Simulation summary

compound & symmetry & functional & result \\
\hline
tetragonal ADA (AsH6NO4) & - & r²SCAN & N–H nearest-neighbor distance 1.02 Å; H–O nearest-neighbor distance 1.20 Å; As–O nearest-neighbor distance 1.70 Å \\
orthorhombic Cs2MgTe4Ti & Fddd, orthorhombic & r2SCAN+rVV10 & zz component of the Te electric-field-gradient tensor in its principal axis system 6.22 ×10²¹ V/m²; EFG asymmetry parameter η at the Te site 0.51 \\